Computed values

PET-MAD-S 1.6 (machine-learned potential) run on NbTi3C2N2 (R-3m, no. 166) finished: G_Hill = 166.9 GPa, aggregate Young's modulus Y (VRH) = 411.7 GPa, second-order elastic constant C11 = 473.1 GPa, second-order elastic constant C12 = 143.4 GPa, second-order elastic constant C13 = 162.8 GPa, second-order elastic constant C33 = 433.8 GPa
DFT-PBEsol run on SnGa2Sc2O8 (C2/m, no. 12) finished: enthalpy of formation = -2.47 eV atom⁻¹
DFT-HSE06 run on AlZnAgPd (P4_2/mmc, no. 131) (remark: doubtful) finished: density of states within about 0.4 eV of the Fermi energy = 0.203 states/eV per atom
DFT-HSE06 run on AlCu4Ni2 (R3m, no. 160), -2.4% equibiaxial strain in (0001), other strain components zero finished: magnetic moment = 0.16 μB per atom
BEEF-vdW run on SrCuGe3 (I4mm), on the lattice of SrPdGe3 finished: density of states within about 0.2 eV of the Fermi energy = 0.274 states/eV per atom
DFT-HSE06 run on TiYGe (P4/nmm, no. 129) finished: calculated electronic band gap = 0.00 eV
DFT-PBEsol run on MnCo4Pd4 (I4/mmm) finished: polycrystalline transverse sound velocity = 2.649 km s⁻¹, θD from elastic constants = 378.3 K
MACE-MPA-0 (machine-learned potential) run on YBa2SrTe4 (P2/m, no. 10) finished: G_Hill = 21.65 GPa, aggregate Young's modulus Y (VRH) = 54.12 GPa, ν_VRH = 0.250, longitudinal wave speed cL in a polycrystal = 3.515 km s⁻¹, polycrystalline transverse sound velocity = 2.030 km s⁻¹, θD from elastic constants = 199.6 K
LAK run on Al5In2Sb6As (R3m, no. 160) finished: onset energy of strong light absorption (abs. coeff. 10/μm) = 2.095 eV, reflectivity at 589 nm = 37.55 %, RI at 589 nm = 4.105, optical constant k at λ = 589 nm = 0.482, RI at 193 nm = 0.883, optical constant k at λ = 193 nm = 2.231
DFT-HSE06 run on NbTaCr2C4 (Imma, no. 74), ordered Imma structure with 62% unlike-atom pairs (remark: not the ground state) finished: density of states within about 0.4 eV of the Fermi energy = 0.160 states/eV per atom, spin polarisation in the vicinity of the Fermi level = 7.87 %, maximum atom-resolved spin moment = 2.558 μB
r²SCAN+rVV10 run on SnVS2Se2 (C2/m, no. 12) finished: atomic volume = 22.1 A^3/atom
mBEEF run on Sr2MgH6 (P-3m1), +1% uniaxial strain along [11-20] (remark: doubtful) finished: hole effective mass (harmonic mean over directions) = 1.034 mₑ